[transition-state theory on RPBE with PBEsol's prefactor] O adatom on W(211) (remark: the same calculation in r2SCAN+rVV10 missed its lab check on barriers): hop frequency per pathway in the second easiest direction at 25 °C = 5.1e-17 s⁻¹, hop frequency per pathway in the second easiest direction at 100 °C = 3.6e-11 s⁻¹, hop frequency per pathway in the second easiest direction at 250 °C = 0.00017 s⁻¹, hop frequency per pathway in the second easiest direction at 400 °C = 0.88 s⁻¹